DFT results

## scandium aluminate, (010) thin film, ≈8-Å-thick layer, indices in the ordered crystal's lattice basis
HSE06 results
ionization energy: 6.37 eV

## thallium(III) fluoride [Pnma, orthorhombic], (010) surface plane, slab thickness = 10.6 Å
r2SCAN results
ionization energy: 10.07 eV

## BaAgSF [P4/nmm, tetragonal], (100) surface plane, slab thickness = 4.2 Å
PBEsol results
ionization energy: 4.19 eV

## Al₂NP [Cm, monoclinic], (010) surface plane, slab thickness = 8.7 Å
r2SCAN+D4 results
ionization energy: 5.49 eV

## TiSn2S6 [R-3], sheet, 1 layer
MVS results
ionization energy: 7.34 eV

## MgZn5O6 [C2/m], (100) surface, 6.4 Å film
r2SCAN results
ionization energy: 5.16 eV

## Fr2Te3 [Cmc21], (110) surface, 20.8 Å film
HSE12 results
ionization energy: 4.53 eV

## ZnO [Pnma], (100) surface, 14.2 Å film
PBEsol results
ionization energy: 5.97 eV
experiment: ZnO (P63mc): ionisation energy = 7.47 eV (valence band maximum relative to vacuum)

## Be₃ZnCd₂Se₃Te₃ [P31m, trigonal], (101̄0) surface plane, slab thickness = 6.1 Å
PBEsol+D3(BJ) results
ionization energy: 5.66 eV

## BiSbTe₃ [R3m, rhombohedral], two-dimensional structure, 2 ML
LDA results
ionization energy: 5.16 eV

## Hg₃S₂Se [P3m1, trigonal], (112̄0) surface plane, slab thickness = 8.4 Å
HSE06 results
remark: doubtful: the cells may differ in a second way, such as a distortion that only some of them made, so their differences needn't come from the stated change
ionization energy: 5.98 eV

## Cd2HgS2Se [Cmc21], (100) surface, 12.6 Å film
HISS results
ionization energy: 6.59 eV

## SnGeSSe₃ [Cm, monoclinic], two-dimensional structure, 1 monolayer
HSE06+D3(BJ) results
remark: doubtful
ionization energy: 6.25 eV

## InGa₄PSb₄ [R3m, rhombohedral], (112̄0) surface plane, slab thickness = 6.4 Å
HSE06 results
ionization energy: 5.09 eV

## Pb₂CdSeTe₂ [C2/m, monoclinic], (100) surface plane, slab thickness = 13.0 Å
HSE06 results
ionization energy: 4.96 eV

## Ga₄N₂PAs [Cm, monoclinic], (010) surface plane, slab thickness = 5.3 Å
LDA results
ionization energy: 5.41 eV

## HfVSnS₆ [Cm, monoclinic], two-dimensional structure, 1 monolayer
r2SCAN+D3(BJ) results
ionization energy: 6.44 eV

## AgP₃O₈ [C2/m, monoclinic], (110) surface plane, slab thickness = 8.2 Å
mBEEF results
ionization energy: 6.80 eV

## Mg2ZnS2Se [Cmc21], (100) surface, 11.9 Å film
r2SCAN results
ionization energy: 6.21 eV

## W₂Mo₃S₉Se, two-dimensional structure
HISS results
remark: doubtful
ionization energy: 6.27 eV

## Pb₂STe [C2/m, monoclinic], (001) surface plane, slab thickness = 21.5 Å
r2SCAN+rVV10 results
ionization energy: 4.26 eV

## B₅As₃Sb₂ [C2, monoclinic], (100) surface plane, slab thickness = 11.7 Å
TM results
ionization energy: 5.27 eV

## Hf₃Ti₂S₅Se₅ [Cm, monoclinic], two-dimensional structure, 1 monolayer
r2SCAN+D3(BJ) results
ionization energy: 5.87 eV

## Ge4Si [I41/amd], (101) surface, 11.8 Å film, hydrogen-capped
r2SCAN+rVV10+SOC results
ionization energy: 4.49 eV